Simulation summary

According to r²SCAN+U, orthorhombic VBaOF4 (Pca2_1) has an electron DOS mass m_de of 7.9 m_e, a conduction-band effective DOS at 300 K of 5.5e+20 per cm³, a gap to the next-higher conduction band in the same spin channel of 0.00 eV, a spin splitting between the conduction band edges of 0.82 eV, a DOS effective mass m*_DOS (holes) of 21 m_e and a valence band effective density of states N_v at 300 K of 2.4e+21 per cm³. At the r²SCAN level, Sr5Cd4In (P4/mmm) shows a reflectivity (450 nm) of 60 %, a reflectivity (550 nm) of 60 %, a reflectivity (633 nm) of 58 % and a reflectivity (650 nm) of 57 %. According to r²SCAN+rVV10, monoclinic Np2UCs2S6 (C2/m) has a Np 5f orbital occupancy per atom of 4.1, a band center ε_5f − E_VBM of occupied Np states of -0.82 eV, a S 3p orbital occupancy per atom of 4.6 and a band center ε_3p − E_VBM of occupied S states of -3.21 eV. According to r²SCAN+rVV10, KCuTeSe3 (P21/m) has a reflectivity (450 nm) of 43 %, a reflectivity (550 nm) of 45 %, a reflectivity (633 nm) of 40 % and a reflectivity (650 nm) of 39 %. At the r²SCAN level, tetragonal Cu3PdY2Ge4 (P-4m2) shows an interband part of Im ε(ω) at a photon energy of 3 eV of 13 and an interband part of Im ε(ω) at a photon energy of 5 eV of 8.6. According to r²SCAN, tetragonal Cu2La3S6 (I4/mmm) has a N(E_F) of 0.094 per eV per atom. At the r²SCAN level, orthorhombic IrRuMg2P2 (Ibam) shows a mean ε2 over 800–2500 nm (interband only, no Drude term) of 18. At the r²SCAN level, tetragonal Zn5AgPt4 (P4/mmm) shows a modulus of rigidity (G) of 60.8 GPa, an elastic modulus (E) of 162 GPa, a Poisson ratio (ν) of 0.34, a ρ_calc of 13.9 g/cm³, a B of 164 GPa and a universal anisotropy index A^U of 0.72.